DFT results

Calculations on Ca8AlV3O16 [P-1] with r²SCAN+U (remark: the magnetic order is undecided) yield a largest atomic moment of 0.76 μB, a magnetisation of 0.07 T and a lead of parallel spins over the best other order of 0.0 meV per magnetic atom.

With r²SCAN, we obtain for V3W13SnSb [I4mm] a largest atomic moment of 0.98 μB, a magnetisation of 0.00 T, a size of the spin polarisation at Fermi level of 0.00 % and a lead of parallel spins over the best other order of -6 meV per magnetic atom.

With r²SCAN+U, we obtain for Cs4Fe5Ge4Si3O24 [P-1] (remark: the magnetic order is undecided) a largest atomic moment of 3.81 μB, a magnetisation of 0.00 T and a lead of parallel spins over the best other order of -94 meV per magnetic atom.

With PBEsol, we obtain for Ti2V9Se16 [P-1] a largest atomic moment of 1.50 μB, a magnetisation of 0.00 T, a size of the spin polarisation at Fermi level of 0.00 % and a lead of parallel spins over the best other order of -29 meV per magnetic atom.

Calculations on Sr5CdP2F [I4/mcm] with r²SCAN yield a largest atomic moment of 0.57 μB and a magnetisation of 0.00 T.

Calculations on LuPuO4 [Fddd] with r²SCAN yield a largest atomic moment of 2.85 μB, a magnetisation of 0.48 T and a lead of parallel spins over the best other order of 7 meV per magnetic atom.

Calculations on TaWO5 [C2/c] with r²SCAN+U yield a largest atomic moment of 0.41 μB, a magnetisation of 0.00 T and a lead of parallel spins over the best other order of -6 meV per magnetic atom.

Calculations on CaGd15Ti15SiO48 [P1] with r²SCAN+U yield a largest atomic moment of 6.84 μB, a magnetisation of 1.12 T and a lead of parallel spins over the best other order of -24 meV per magnetic atom.

Calculations on CsSc2NbS4 [P2/c] with r²SCAN+rVV10 yield a largest atomic moment of 1.01 μB, a magnetisation of 0.00 T, a size of the spin polarisation at Fermi level of 0.00 % and a lead of parallel spins over the best other order of -141 meV per magnetic atom.

Calculations on Fe2PdAu [Pmma] with r²SCAN yield a largest atomic moment of 3.13 μB, a magnetisation of 1.30 T, a size of the spin polarisation at Fermi level of 60 % and a lead of parallel spins over the best other order of 5 meV per magnetic atom.

Calculations on Al4Mo2O9 [P-3c1] with r²SCAN+U yield a largest atomic moment of 1.65 μB and a lead of parallel spins over the best other order of -193 meV per magnetic atom.

Calculations on Fe4GeSi [P4/nmm] with r²SCAN (remark: the magnetic order is undecided) yield a largest atomic moment of 2.75 μB, a magnetisation of 1.51 T, a size of the spin polarisation at Fermi level of 46 % and a lead of parallel spins over the best other order of 0.0 meV per magnetic atom.